r2SCAN+U run on β-quartz-type ferric orthophosphate finished: density = 2.60 g/cm³, energy above competing phases = 39 meV/atom; vs measured: FePO4 (α, P3121): density = 3.05 g/cm³ (298 K, average of five determinations, crystal structure)
r2SCAN+D4 run on C6Cl15N3 (space group #160) finished: density = 1.73 g/cm³, energy above competing phases = 70 meV/atom
r2SCAN+rVV10 run on Na2P2Pd (space group #14) finished: density = 4.00 g/cm³, energy above competing phases = 13 meV/atom, cohesive energy = 3.33 eV/atom
DFT (r2SCAN) run on C2FeN2 (space group #162) finished: density = 2.80 g/cm³, energy above competing phases = 282 meV/atom, cohesive energy = 5.67 eV/atom; vs measured: C2FeN2 (amorphous): density = 1.601 g/cm³ (298 K)
DFT (PBEsol) run on Rh2Sr (space group #227) finished: density = 8.80 g/cm³, states at Fermi level = 1.41 per eV per atom; vs measured: density = 8.605 g/cm³ (Cu2Mg type (C15))
DFT (PBE) run on AlHfPt2 (space group #194) finished: density = 14.32 g/cm³, energy above competing phases = -55 meV/atom, cohesive energy = 6.36 eV/atom, states at Fermi level = 0.50 per eV per atom
DFT (r2SCAN) run on Na5Pu3O12 (space group P-6) finished: density = 6.05 g/cm³, energy above competing phases = 62 meV/atom, cohesive energy = 4.84 eV/atom, states at Fermi level = 0.22 per eV per atom
DFT (r2SCAN) run on RbKO (space group P4/nmm) finished: density = 3.51 g/cm³, energy above competing phases = 23 meV/atom, cohesive energy = 2.57 eV/atom